nitrogen on the oxygen site with added hydrogen near the interface of a-Al2O3 on a-In3GaZn2O8 (distance from interface 1 into the amorphous In3GaZn2O8: 6.9 Å) was studied in HSE (remark: one site in one model), where its total spin magnetisation in charge state +4 equals 0.00 μ_B.

MoF6* → MoF5* + F* on tetragonal MoSi2(112), Si-terminated, 6.5 CH3 nm⁻² precoverage (1.24 nm² surface supercell) was studied in rev-vdW-DF2 (remark: this method missed its lab check on clean surfaces' barriers; the surface itself rearranges; the layer rearranges into a higher form than its reference, and a lower one may exist; the layer has a lower arrangement that the search missed; the saddle has no imaginary mode on a rigid slab; may include a further rebuilding of the surface; the saddle is mainly another motion than the bond's breaking), where its forward barrier Ea,fwd, referenced to the adsorbed reactant equals 0.61 eV.

A Ga atom (bonded to 5 O at 1.82 to 2.20 Å) in a-Ga2O3 (quenched structure 8, no defects) was studied in HSE06 on r2SCAN geometries (remark: such values missed their lab check; a learned potential made the glass), where its quadrupole interaction constant C_Q of the ⁷¹Ga nucleus equals -27.2 MHz.

silicon carbide in P6_3mc, no. 186 (wurtzite, uniaxial tension along [10-10], all other stress components relaxed) was studied in r²SCAN, where its elastic strain energy per atom under a tensile strain of 1% equals 1.6 meV atom⁻¹, its elastic strain energy per atom under a tensile strain of 2.5% equals 10.0 meV atom⁻¹, its elastic strain energy per atom under a tensile strain of 5% equals 38.8 meV atom⁻¹, its elastic strain energy per atom under a tensile strain of 7.5% equals 84.5 meV atom⁻¹, its elastic strain energy per atom under a tensile strain of 10% equals 144.8 meV atom⁻¹ and its elastic strain energy per atom under a tensile strain of 12.5% equals 217.1 meV atom⁻¹.

Within harmonic transition-state theory on r2SCAN+rVV10//rev-vdW-DF2, dissociation of adsorbed SiH4 into SiH3* and H* on Si-terminated NiSi2(111) bearing 1.7 PF3 per nm² (1.15 nm² surface supercell) (remark: the same calculation in rev-vdW-DF2 missed its lab check on clean surfaces' barriers; an adsorbed state may be short-lived) is found to have a log10 of the reverse rate constant in s⁻¹ at 300 °C, per site at unit coverages of -1.5.

Within r²SCAN, Mg diffusion along the Σ5 (210)[001] symmetric tilt grain boundary in bcc Mo (remark: this method missed its lab check; may depend on the cell's width) is found to have a migration barrier of the Mg_Mo–V_Mo complex in the [001] direction of 2.27 eV, a migration barrier of the Mg_Mo–V_Mo complex in the [1-20] direction of 2.76 eV and an Em(Mg_i) along [1-20], interstitial or interstitialcy of 1.92 eV.

Within transition-state theory on rev-vdW-DF2//r2SCAN+rVV10, the reaction O-AlEt2* + H2O → O-AlEt(OH)* + C2H6 (co-reactant's ligand exchange; following O-H* + AlEt3 → O-AlEt2* + C2H6; the grafted Al is bonded to two O of the surface) on hydroxylated m-HfO2(001) with 7.6 bridging OH per nm² (1.06 nm² surface cell) (remark: r2SCAN+rVV10 missed its lab check on barriers; the barrier may be largely the molecule's release from another site) is found to have a log10 of the reaction rate per free site (s⁻¹) from the gas phase at 1 Torr and 200 °C of 3.6, a log10 of the reaction rate per free site (s⁻¹) from the gas phase at 1 Torr and 300 °C of 3.2, a log10 of the reaction rate per free site (s⁻¹) from the gas phase at 1 Torr and 400 °C of 2.9, a lg(k/s⁻¹) for passage over the barrier from the adsorbed state at 100 °C of 3.5, a lg(k/s⁻¹) for passage over the barrier from the adsorbed state at 200 °C of 5.2 and a lg(k/s⁻¹) for passage over the barrier from the adsorbed state at 300 °C of 6.3.

An ordered monolayer of the sulfonic acid C4H10O3S (R-SO3H → RSO3* + H*, R = butyl, H* on a surface anion) on pristine RuO2(110) (2-molecule cell, 3.4 molecules/nm²) was studied in rev-vdW-DF2 (remark: not checked against measurements; r2SCAN+rVV10's magnetism here may be an artefact; without spin, though the layer may be magnetic), where its per-molecule reaction energy ΔEr (from the uncoated surface and gaseous reactant, ΔEr < 0 favorable) equals -2.81 eV and its areal reaction energy ΔE/A (uncoated surface and gas as reference, ΔE < 0 favorable) equals -9.6 eV/nm².

Within GGA-PBEsol, the band of the Sn-O stretch of O bonded to Ga, In and Sn (mixed with the In-O stretch of O bonded to Ga, In and Sn; Ga-O stretch of O bonded to Ga, In and Sn; one mode per cell) at the reacting site after the step O-SnMe3* + H2O → O-SnMe2(OH)* + CH4 (earlier: SnMe4 binds at O-H and loses Me as CH4) on amorphous InGaZnO4 surface model (OH coverage = 6.9 nm⁻²) (1.2 nm² supercell) (remark: such values missed their lab check in r2SCAN+rVV10; one small patch, and a learned potential made the glass; another conformer than in r2SCAN+rVV10; the product may have lower forms) is found to have a harmonic vibrational frequency of 487 cm-1.

Iron replacing germanium in rutile germania in P4_2/mnm, no. 136 (M_tot = 4 μ_B at q = 0, M_tot = 5 μ_B at q = -1, metastable state at q = 0) was studied in DD-r2SCAN (remark: such values missed their lab check), where its ΔE_rel at q = 0, initial geometry q = -1 equals 0.93 eV, its Huang–Rhys factor on the q = 0 potential energy surface, starting from the q = -1 structure equals 14, its ħω_eff, charge state q = 0, along the 0/-1 configuration coordinate equals 60 meV, its ΔE_rel at q = -1, initial geometry q = 0 equals 1.13 eV, its Huang–Rhys factor on the q = -1 potential energy surface, starting from the q = 0 structure equals 16 and its ħω_eff, charge state q = -1, along the 0/-1 configuration coordinate equals 65 meV.

Within DD-r2SCAN, Zr on Si's site next to interstitial H in α-quartz SiO2 in P3221 (in its lowest form at each charge) (remark: not checked against measurements) is found to have a charge-state -1 relaxation volume, Fermi level pinned to the valence band edge of 31.2 Å^3, a relaxation volume ΔV_rel of the -1 charge state, Fermi energy at the conduction band edge of 10.5 Å^3, a strain derivative of the defect formation energy, dE_f/dε, for biaxial tension in the (001) plane, q = -1, EF at the VBM of -112 meV/%, a lowest slope of formation energy vs. tensile strain among defect orientations, uniaxial stress along [100], charge -1, Fermi level at the valence band maximum of -90 meV/% and a max ∂E_form/∂ε for [100] uniaxial stress, tension positive, maximum taken over orientations, charge state q = -1, εF = VBM of -9 meV/%.

Within r2SCAN+rVV10//rev-vdW-DF2, the splitting of surface-bound SiCl2CH3 into surface-bound SiClCH3 and one chlorine adatom on the silicon/titanium-terminated (131) face of C54 TiSi2 (a-axis shortest, c-axis longest) (remark: not checked against measurements) is found to have a reaction energy for separately adsorbed reactants and products of -0.41 eV.

Within rev-vdW-DF2, the reaction Al(CH3CH(CH2)CH3)(Cp)* → Al(CH3CH(CH2)CH3)* + (Cp)* on Al/Cu-terminated θ-CuAl2(101) (remark: this method puts whole depositions too far uphill) is found to have a reaction energy for separately adsorbed reactants and products of -0.13 eV.

Within ωB97M-V/C-PCM//B3LYP-D4, the aqueous MoO2(OH)-OMoO2OH + H3PO4 reaction (Mo–O cleavage, MoO3 cluster model) (no explicit water beyond the model, etchant concentration 1 mol·L⁻¹, initial binding of the new group at the metal) (remark: this method missed its lab check; includes the metal's uptake of water; the metal may hold too few waters; forms with a further bridge, which can be much lower, were left out) is found to have a G(product complex) − G(separated reactants) at 25 °C of 23.9 kJ/mol.

MgCp2 adsorbed on fluorinated rutile TiO2(110), with 5.2 terminal F and 5.2 bridging F per nm² (coverage 0.87 × 10¹⁴ cm⁻², molecular state) was studied in RPBE-D3//r2SCAN+rVV10 (remark: not checked against measurements; partly dissociated, with a bond stretched by over 18%; the gap nearly closes, so it's sensitive to the cell and method; depends on the slab's thickness; the surface is metastable, as it has a lower form), where its energy of adsorption, negative when adsorption is favorable equals -1.70 eV.

An O atom (of a hydroxyl; neighbours Zn at 2.01 Å (which has 4 O), In at 2.21 Å (6 O), In at 2.22 Å (6 O); H at 0.984 Å; 0.98 Å from the defect) at interstitial H (charge +1; as a hydroxyl; nearest metals Zn at 2.4 Å, Ga at 2.5 Å, In at 2.7 Å, In at 2.7 Å and In at 3.0 Å) in amorphous In-Ga-Zn oxide (In:Ga:Zn = 5:1:6) was studied in r2SCAN with a full core hole (remark: such values missed their lab check; a learned potential made the glass; includes a lasting rearrangement of the glass), where its O K-edge absorption onset shift relative to the same atom without the defect equals 1.59 eV and its O K-edge XAS spectral centroid relative to that of the same atom in the absence of the defect equals 1.01 eV.

The etch step (*N)2(*NH)Si(OH) + HCl(g) → (*N)2(*NH)SiCl + H2O(g) (HCl replacing OH) on β-Si3N4(0001) (NH2: 6.0 nm⁻², NH: 6.0 nm⁻²) (1.50 nm² supercell) was studied in transition-state theory on HSE06-D3(BJ)//r2SCAN+rVV10 (remark: r2SCAN+rVV10 missed its lab check on barriers; a higher saddle may lie on the way), where its log10 of the reaction rate per free site in s⁻¹ from the gas phase at 1 Torr and 250 °C equals -12.3 and its log10 of the reaction rate per free site in s⁻¹ from the gas phase at 1 Torr and 600 °C equals -6.2.

Within r2SCAN ΔSCF, a hydroxyl's O at an O vacancy holding two H (charge +2) in amorphous In-Ga-Zn oxide (In:Ga:Zn = 5:1:3) (remark: a learned potential made the glass; some sites include a lasting rearrangement of the glass) is found to have a 1σ width of the O 1s core-level shift (CLS) distribution for 6 sites of 0.29 eV.

Within r²SCAN, Sn migration by the vacancy mechanism in RuSi in Pm-3m (on Si's site, paired with a vacancy of Si) (remark: this method missed its lab check) is found to have an activation energy of diffusion at a fixed vacancy concentration of 2.38 eV.

Within LC-ωPBE-D3(BJ)/SMD//B3LYP-D4, the aqueous cleavage of the Si-Si bond of SiH2-Si on an edge of a ten-atom cage cut from silicon and capped with H, as on a (100) face (a cluster model of silicon) by HF (3 further explicit waters, etchant at 1 mol/L, associative path) (remark: this method missed its lab check) is found to have a free energy of the pre-reaction complex with respect to the isolated reactants at 25 °C of 25.1 kJ/mol, a Gibbs free energy of the first intermediate (adduct) relative to the separated reactants at 25 °C of 84.2 kJ/mol, a relative free energy of the bond-cleaved second intermediate bearing a new group on its center (25 °C, sum of isolated reactants set to zero) of 107.2 kJ/mol and a G(product complex) − G(separated reactants) at 25 °C of -9.6 kJ/mol.

N on Sb's site in Al4Sb3As in P-43m (an ordered alloy, with the pure elements as reservoirs) was studied in HSE (remark: not checked against measurements), where its formation energy with the Fermi level at midgap equals 0.43 eV, its equilibrium charge state for a mid-gap Fermi level equals 0.00 e and its charge-state 0 formation energy (EF at the VB maximum) equals 0.43 eV.

The reaction Zn-O + HCl → Zn-Cl + H-O of one molecule with one Zn-O bond in ZnSnO3 (amorphous) (at one 2 Å bond picked for a low transition state and for a low product, with the attacked Zn bonded to 4 O, and the leaving O to 1 Zn and 2 Sn at angles of 102° and 117° to the bond) was studied in PBE0-D3(BJ) on r2SCAN+rVV10 geometries (remark: a learned potential made the glass), where its calculated HOMO–LUMO gap at Γ of the initial molecule-free cell equals 3.13 eV.

Within r2SCAN+rVV10, the band of the P-Si stretch of Si bonded to three C and P (one mode per cell) at the reacting site after the step SiMe3(NMe2) → SiMe3* + NMe2* on clean InP(110) (1.5 nm² supercell) (remark: not checked against measurements; the product may have lower forms) is found to have an IIR per cell (E ⊥ surface) of 8.5 km/mol.

wurtzite AlN with Ca on 8.33% of the cation sites and Ti on 8.33% of the cation sites ((0001) film at -2% biaxial strain, one quasi-random Al40Ca4Ti4N48 cell, lowest unconstrained path found for polarization reversal in 48 formula units) was studied in LDA (remark: not checked against measurements), where its ΔEsw (switching barrier) equals 89.9 meV per formula unit.

the product complex of the gas-phase protolysis PtF6 + CH3C(O)OH → Pt(CH3C(O)O)F5 + HF (triplet) was studied in r2SCAN-D4//ωB97X-D3(BJ) (remark: not checked against measurements; strong spin-orbit coupling is left out), where its ΔH_298 with respect to the isolated reactants equals -105.7 kJ/mol.

Within HSE06 at r2SCAN's lattice, C on Al's site next to Cl on O's site in α-Al2O3 in R-3c (charge +1, C1 symmetry) is found to have a shortest C–O bond length at the defect of 1.351 Å.

Within r²SCAN, B trapped at a vacancy of Si in TaSi2 in P6222 (B next to 7 Si and 5 Ta, including the vacancy's formation, B taken from B2H6 with release of H2, removed Si referred to the pure element) (remark: not checked against measurements) is found to have a dissolution energy neglecting zero-point vibrations of 1.54 eV and a solution energy E_sol including zero-point energy of 1.15 eV.

A surface N atom (bonded to 2 H and Al, and to Si of the adsorbate; 0.1 Å above the adsorbate-free surface's top heavy atom; one of 2 alike) beside intact adsorbed SiCl4 on (10-10) surface of AlN with one NH2 group bound to each outermost aluminum atom and one hydrogen atom to each outermost nitrogen atom (adsorbate coverage of 1.08 per nm²) was studied in r2SCAN ΔSCF on r2SCAN+rVV10 geometries (remark: its lab check passed, but had no case like this), where its N 1s binding energy (referenced to the vacuum level of the adsorbate-free surface, calibrated to one measured line) equals 403.08 eV, its N 1s chemical shift referenced to the substrate's own N 1s line equals 2.21 eV, its N 1s CLS in the initial-state approximation, relative to the substrate peak equals 1.34 eV and its screening component of the substrate-referenced nitrogen 1s binding-energy shift equals 0.87 eV.

Within transition-state theory with Eckart tunneling on ωB97M-V//ωB97X-D3(BJ), the bimolecular gas-phase insertion step GeH2 + SiHCl3 → GeH2ClSiHCl2 (remark: this method missed its lab check on rates; may be far slower at low pressure) is found to have a decadic logarithm of the reaction rate constant in cm³ per molecule per second at 100 °C in the high-pressure limit of -15.9, a decadic logarithm of the reaction rate constant in cm³ per molecule per second at 200 °C in the high-pressure limit of -15.5, a decadic logarithm of the reaction rate constant in cm³ per molecule per second at 300 °C in the high-pressure limit of -15.2 and a decadic logarithm of the reaction rate constant in cm³ per molecule per second at 400 °C in the high-pressure limit of -14.9.

Within r²SCAN, the complex formed by carbon replacing oxygen and fluorine replacing oxygen in c-indium(III) oxide (charge +1, C1 symmetry, local vibrational mode: the 2nd highest of 3) (remark: may lie within the host's longitudinal optical band) is found to have a fraction of the mode's kinetic energy localized on the defect's C atom of 0.32, a squared amplitude of the normalised mass-weighted eigenvector on one O atom at a distance of 1.58 Å from the defect C of 0.18, a squared amplitude of the normalised mass-weighted eigenvector on a nearby O atom (highest value among 3 such atoms) of 0.12, a fraction of the mode's kinetic energy on a nearby O atom (2nd largest contribution among 3 such atoms) of 0.11, a fractional contribution of a nearby oxygen atom to the kinetic energy of the mode (3rd highest of 3 such contributions) of 0.06 and an angle between ⟨100⟩ and the displacement of the defect C atom of 19 degrees.

the aqueous [Mn(H2PO4)(OH)(H2O)4]⁺ ion (octahedral, quintet, ligand bound by 1 phosphoryl O, protonated at phosphoryl O ×2; ligand, in any protonation state: phosphate) was studied in ωB97M-V/SMD//B3LYP-D4 with no outer waters, where its Wiberg bond order from Mn to the ligand's phosphoryl O equals 0.38, its Wiberg index W_Mn–OH equals 0.73, its lowest Mn–OH2 Wiberg bond index equals 0.15 and its Mn–H₂O Wiberg bond order (highest value) equals 0.27.

Within transition-state theory on r2SCAN+rVV10, the reaction Ti-O + H2 → Ti-H + H-O of one molecule with one Ti-O bond in SrTiO3 (amorphous) (at one 1.84 Å bond picked for a low product, with the attacked Ti bonded to 5 O, and the leaving O to 1 Ti and 4 Sr at angles of 89°, 95°, 105° and 159° to the bond) (remark: not checked against measurements; a learned potential made the glass; other bonds change too; may be several orders of magnitude too high; the search is unsure in glasses with a metal; reducing the cations instead may be far more favourable; the attacked bond doesn't fully break; no tunnelling or back reaction) is found to have a log10 per-bond rate (s⁻¹, equilibrated with 1 bar of gas, 25 °C) of -15.0.